{"compound": "N dangling bond (backed by two Si and one Ga) near the interface of Si3N4 on the polar faces of GaN", "system": "1.3 Å into the amorphous Si3N4 from interface 1, the Ga face, (0001), of GaN against Si3N4, total charge 0, reaction: N-H + H′2 → N-H′ + HH′", "method": "DFT-r2SCAN", "remark": "one path at one site in one model; an end point may not be fully relaxed; the path dips below its end; not checked against measurements", "relative energy of the final state (zero = neutral passivated site alone + H2 gas) [eV]": 1.20}
{"compound": "neutral H atom interacting with a neutral Zr atom in vacuum", "system": "lowest electronic state found, relative to the separated-atom limit", "method": "scalar-relativistic CCSD(T)", "remark": "not checked against measurements", "pair interaction energy at an interatomic distance of 0.6 Å [eV]": 64.67, "pair interaction energy at an interatomic distance of 0.7 Å [eV]": 38.41, "pair interaction energy at an interatomic distance of 0.8 Å [eV]": 23.21, "pair interaction energy at an interatomic distance of 0.9 Å [eV]": 14.04, "pair interaction energy at an interatomic distance of 1 Å [eV]": 8.239, "pair interaction energy at an interatomic distance of 1.1 Å [eV]": 4.441}
{"compound": "Si dangling bond (backed by two Ge and one Si) with added CH3 near the interface of HfO2/SiO2 on Si0.75Ge0.25(001) strained to Si", "system": "Si0.75Ge0.25 side of interface 4, the lower (001) face of Si0.75Ge0.25 against SiO2, 0.6 Å in", "method": "DFT-r2SCAN", "remark": "one site in one model; the site was built around H, so may be tight; a lower structure may be missing; not checked against measurements", "binding energy (positive if bound) relative to a free CH3 radical, charge 0 before and after [eV]": 2.13, "binding energy (positive if bound) relative to a free CH3 radical (Fermi level at the VBM of Si0.75Ge0.25) [eV]": 2.13, "binding energy (positive if bound) relative to a free CH3 radical (Fermi level at mid-gap of Si0.75Ge0.25) [eV]": 2.13, "binding energy (positive if bound) relative to a free CH3 radical (Fermi level at the CBM of Si0.75Ge0.25) [eV]": 1.84}
{"compound": "clean Pt(111)", "system": "reaction Mo(NMe2)4 → Mo(NMe2)3* + NMe2* (Mo(NMe2)4 = tetrakis(dimethylamido)molybdenum), lateral cell area: 1.07 nm²", "method": "rev-vdW-DF2//r2SCAN+rVV10", "remark": "r2SCAN+rVV10 missed its lab check on barriers; a higher saddle may lie on the way; crowded by its periodic images; its electronic state is in doubt; other bonds change too", "activation energy E_a referenced to the adsorbed state [eV]": 0.61, "ΔE_TS (vs. separated reactants) [eV]": -2.91}
{"compound": "SiH2Cl2 adsorbate on the (110) face of fluorinated rutile SnO2, 4.7 terminal F/nm² and 4.7 bridging F/nm²", "system": "coverage 0.78 × 10¹⁴ cm⁻², molecular state", "method": "ωB97M-V//r2SCAN+rVV10", "remark": "not checked against measurements; depends on the slab's thickness; at best metastable, as a reacted form is lower in r2SCAN+rVV10", "electronic adsorption energy ΔE_ads, exothermic negative [eV]": -0.39}
{"compound": "beta-Si3N4", "space_group": "P63/m", "system": "As on N's site, on the N site with 3 Si neighbours at a mean 1.74 Å, net spin 0 μB at charge 0 and 1 μB at charge -1", "method": "HISS", "remark": "one charge is never the lowest (negative U)", "ΔQ (0/-1) [amu^½ Å]": 2.62, "largest single-atom relaxation between charge states 0 and -1 [Å]": 0.26}
{"compound": "V_O near the a-SiO2/a-InGaZnO4 interface, model 2", "system": "1.2 Å from interface 1 in a-InGaZnO4, coordinated by 1 In and 2 Zn", "method": "DFT-HSE06", "remark": "one site in one model; one charge is only metastable; the glass itself may hold the carrier; the defect moves or rebonds away from this site; a nearby site is lower; not converged with the cell's size; a lower structure may be missing; this method missed its lab check; includes rebonding", "ΔQ (+2/0) [amu^½ Å]": 15.4}
{"compound": "HCl* + O* → OH* + Cl* on the mixed cobalt–silicon-terminated (110) surface of CoSi2", "method": "rev-vdW-DF2", "stretched Cl-H bond length in the TS geometry (bond breaking) [Å]": 1.44, "H–O distance in the transition state, forming bond [Å]": 1.43, "imaginary frequency of the transition state (magnitude, rigid slab) [cm⁻¹]": 219, "Bader charge on the adsorbate in the transition state (net) [e]": -1.54, "ZPE correction to the forward barrier [eV]": -0.03}
{"compound": "gaseous Hf(tBu)Cl3", "system": "name: (tert-butyl)trichlorohafnium", "method": "binary-encounter-Bethe (BEB) theory on Hartree-Fock orbitals with an ωB97M-V threshold", "remark": "not checked against measurements; Hartree-Fock's electronic state may differ from DFT's", "total electron-impact ionization cross section at 10 eV [Å²]": 0.161, "total electron-impact ionization cross section at 12 eV [Å²]": 0.490, "total electron-impact ionization cross section at 15 eV [Å²]": 2.24, "total electron-impact ionization cross section at 20 eV [Å²]": 7.73, "total electron-impact ionization cross section at 30 eV [Å²]": 15.3, "total electron-impact ionization cross section at 50 eV [Å²]": 21.6}
{"compound": "bare Mo(110)", "system": "C atom (in CO; bonded to O, and to 3 Mo of the surface) of reacted CO2 (split into O (on Mo) and CO (on Mo)), coverage 0.89 per nm²", "method": "RPBE ΔSCF on r2SCAN+rVV10 geometries", "remark": "not checked against measurements; other products may be lower", "C 1s BE shift from C with 2 bonded O neighbors in CO2 vapor (WF of the adsorbate-free surface added) [eV]": -8.01}
{"compound": "CCCC* + C2* formation from open-chain C6* on RuAl(100) with Al termination", "system": "chain-C6: a chain of bare carbon atoms", "method": "r2SCAN+rVV10//rev-vdW-DF2", "remark": "not checked against measurements", "energy change of the surface reaction, each species adsorbed on its own [eV]": 0.18}
{"compound": "Sc2Ir5SiB2", "space_group": "P4/mbm, #127", "system": "r2SCAN lattice parameters and atomic positions", "method": "HSE06 + Boltzmann transport with a constant mean free path", "remark": "the same calculation in r2SCAN missed its lab check; so anisotropic that a polycrystal's value can lie far from the mean", "ordinary low-field Hall coefficient R_H for B ∥ a at 295 K (negative for electrons) [×10⁻¹⁰ m³/C]": -3.33, "low-field ordinary Hall coefficient R_H at 295 K for B ∥ c [×10⁻¹⁰ m³/C]": -13.0, "295 K ordinary Hall coeff. (low field, avg. over directions, − for electrons, + for holes) [×10⁻¹⁰ m³/C]": -6.57}
{"compound": "α-cristobalite SiO2(101) with 4.9 Si-H per nm²", "system": "recoil ejection of H from the surface, 4.518 eV H recoil perpendicular to and away from the surface, outermost site, 1 H–Si surface bond, cell area 1.63 nm², 0 K, one run", "method": "r2SCAN molecular dynamics", "height gained by the hydrogen atom after 1.93 fs [Å]": 0.53, "height gained by the hydrogen atom after 4.42 fs [Å]": 1.05, "height gained by the hydrogen atom after 8.16 fs [Å]": 1.56, "height gained by the hydrogen atom after 13.55 fs [Å]": 2.06}
{"compound": "clean (-111)-oriented monoclinic HfO2 surface", "system": "surface Hf atom (bonded to 6 O, and to S of the adsorbate; 1.3 Å below the adsorbate-free surface's top heavy atom) beside reacted H2S (split into SH (on Hf) and H (on O)), θ = 0.76 nm⁻²", "method": "r2SCAN on r2SCAN+rVV10 geometries", "remark": "other products may be lower", "ground-state Bader charge of Hf [e]": 2.58, "net Bader charge of the core-ionized hafnium atom, core-hole charge included [e]": 2.67}
{"compound": "the reaction cyclo[CH2CH2CH2CH2CH2CH2CHCH]* → cyclo[CH2CH2CH2CHCH2CH2CHCH]* + H* on Al/Ir-terminated IrAl(110)", "method": "rev-vdW-DF2", "remark": "not checked against measurements", "energy change of the surface reaction, each species adsorbed on its own [eV]": 0.41}
{"compound": "a regular Si-Si bond with added 2 H near the interface of Si4O5N2 on Si(001)", "system": "1.0 Å into the Si from interface 1", "method": "DFT-r2SCAN", "remark": "one site in one model; shallow levels aren't counted", "charge state stable for all Fermi levels in the Si band gap [e]": 0.00}
{"compound": "Ta", "space_group": "Im-3m", "system": "interstitial Ag", "method": "DFT-r2SCAN", "remark": "not checked against measurements", "impurity formation energy of Ag with μ_Ag = E_bulk(Ag) [eV]": 5.24}
{"compound": "gas-phase reaction Si(CH3)3(OCH3) + SiF(OSiH3)3 → SiF(CH3)3 + Si(OCH3)(OSiH3)3", "system": "second reactant: a molecular model of a fluoride; surface modeled: silica", "method": "ωB97M-V//ωB97X-D3(BJ)", "remark": "not checked against measurements", "ΔH_rxn at 298 K [kJ mol⁻¹]": -12.9, "free enthalpy of reaction Δ_rG at 100 °C and 1 bar [kJ mol⁻¹]": -14.6, "free enthalpy of reaction Δ_rG at 200 °C and 1 bar [kJ mol⁻¹]": -14.7, "free enthalpy of reaction Δ_rG at 300 °C and 1 bar [kJ mol⁻¹]": -14.7, "free enthalpy of reaction Δ_rG at 400 °C and 1 bar [kJ mol⁻¹]": -14.6}
{"compound": "5-layer WSe2 slab with the stacking sequence AbA BcB AbA CaC AcA", "system": "site order: bottom to top, uppercase = anion", "method": "optB86b-vdW", "remark": "not checked against measurements", "unit-cell parameter frozen at the single-layer value [Å]": 3.297, "interlayer E_bind (per interface) [meV/Å^2]": 24.98, "dipole potential step (upper vacuum relative to lower vacuum) [mV]": 50.9, "out-of-plane dipole moment per unit area P_2D (positive upward) [pC/m]": 0.451}
{"compound": "AlSb", "space_group": "F-43m", "system": "Be on Al's site, charge -1, no free-carrier scattering, 1e20 defects/cm³", "method": "HSE06 (partly with r2SCAN force constants) + T-matrix and Boltzmann transport", "remark": "the same calculation in r2SCAN missed its lab check on dopants that give free carriers; the defect's scattering is probably a little low", "⟨τ_ph-def⁻¹⟩ at 0.5 THz [ns⁻¹]": 0.0034, "⟨τ_ph-def⁻¹⟩ at 1 THz [ns⁻¹]": 0.084, "⟨τ_ph-def⁻¹⟩ at 1.5 THz [ns⁻¹]": 0.95, "⟨τ_ph-def⁻¹⟩ at 2 THz [ns⁻¹]": 7.0, "⟨τ_ph-def⁻¹⟩ at 3 THz [ns⁻¹]": 19}
{"compound": "CH2CO(ads) → CH2(ads) + CO(ads) on Rh(111)", "method": "harmonic transition-state theory on rev-vdW-DF2", "remark": "this method missed its lab check on barriers", "base-10 logarithm of the forward reaction rate constant in s⁻¹ at 200 °C": 9.1, "base-10 logarithm of the forward reaction rate constant in s⁻¹ at 300 °C": 10.0, "base-10 logarithm of the forward reaction rate constant in s⁻¹ at 400 °C": 10.6, "log10 of the reverse rate constant in s⁻¹ at 300 °C, per site at unit coverages": 1.6, "log10 γ at 300 °C, γ = reaction probability per gas-surface collision": 0.0}
{"compound": "MoP", "space_group": "P-6m2, #187", "system": "free-standing [10-10] NW (diameter 1.2 nm), 44 atoms per unit cell, composition Mo22P22, T = 300 K, transport along the wire axis", "method": "RPBE on rescaled r2SCAN geometries", "remark": "not checked against measurements; functionals differ widely on its moments; the k-mesh may miscount a channel", "G_ball [G₀]": 3.37, "ballistic conductance per unit area [×10¹⁵ S/m²]": 0.228, "Sharvin conductance per unit area relative to the bulk value": 0.382, "electrical conductivity normalized to the bulk value for the same constant relaxation time": 0.0873, "majority-spin fraction of the ballistic conductance [%]": 47}
{"compound": "CH3C(NH)NH2(ads) on CoAl(110) with Al/Co termination", "method": "rev-vdW-DF2", "shortest C–Co bond length between adsorbate and surface [Å]": 2.04, "shortest N–Al bond length between adsorbate and surface [Å]": 1.99, "shortest N–Co bond length between adsorbate and surface [Å]": 1.99, "adsorbate C–C bond length [Å]": 1.51, "longest C-N bond length in the adsorbate [Å]": 1.48}
{"compound": "amorphous oxide of In and Ga in the atomic ratio 1:2", "system": "O atom (neighbours Ga at 1.94 Å (which has 5 O), Ga at 2.10 Å (6 O), In at 2.25 Å (5 O), In at 2.28 Å (3 O); 2.38 Å from the defect) at an O vacancy holding one H (charge 0; as H on metal; the missing O was bonded to 2 In and 1 Ga; nearest metals Ga at 1.8 Å, In at 2.2 Å, In at 2.3 Å, Ga at 3.0 Å and Ga at 3.4 Å)", "method": "DFT-r2SCAN", "remark": "a learned potential made the glass; this form is never the stable one in HSE06", "s-orbital spin population in the atom's PAW sphere [electrons]": 0.003, "atomic p spin population (PAW sphere) [electrons]": 0.042}